Computed values

Crystal  Space group  System  Method  Remark  Result  experimental value
Ag2CoSn  P63/mmc  on the lattice of Mg2CoSn  HSE06  doubtful: the run may have ended in a false, metastable or unconverged electronic or spin state  frequency of the lowest Γ-point optical mode (negative values denote imaginary frequencies) -211.6 cm^-1  -
CaScSb  P4/nmm  -  r2SCAN  doubtful  room-temperature resistivity 87.5 micro-ohm cm  -
Mg7Zn  Fm-3m  -  HSE06  doubtful: it includes the strain energy of another functional's geometry  E_form 0.03 eV per atom  -
1T-VSe2  P-3m1  +3% shear strain between [1-100] and [11-20]  PBEsol+DMFT  -  long-time d-shell moment in the paramagnet (maximum over sites) 0.628 μ_B; maximum equal-time d-shell moment 1.927 μ_B; quasiparticle mass renormalisation 1.607  -
Ta2WN3  R32  -  PBEsol  -  E_form -1.02 eV per atom  -
Hf2NbVN2  Pm  -  HSE06  -  calculated energy band gap 0.00 eV  -
RbVN2  Fd-3m  -  PBEsol+SOC  doubtful  directionally averaged hole effective mass (harmonic mean) 0.256 m_0  -
Sr3GeO  Imma  -  HISS  -  calculated energy band gap 0.70 eV  -
epsilon-indium(III) sulfide  -  +4.5% shear strain between [0001] and [1-100]  HSE06  -  calculated Eg (direct) 1.694 eV; energy relative to the unstrained structure 2.926 meV atom⁻¹; shearing stress 0.931 GPa  unstrained In2S3 (β, tetragonal, spinel type, I41/amd): smallest direct gap = 2.03 eV
C5Sb4  R3c  -  rVV10  -  frequency of the lowest Γ-point optical mode (negative values denote imaginary frequencies) -341.5 cm^-1  -
ZrPtSe2Te2  P3m1  +1.5% uniaxial strain along [11-20]  HSE06+D3(BJ)  -  D(E) averaged from about 0.2 eV below to about 0.2 eV above EF 0.162 states/eV per atom; energy relative to the unstrained structure 1.846 meV atom⁻¹; uniaxial stress σ (positive in tension) 1.650 GPa  -
La2PtPdP2  P-6m2  -  HSE12s  -  calculated energy band gap 0.00 eV  -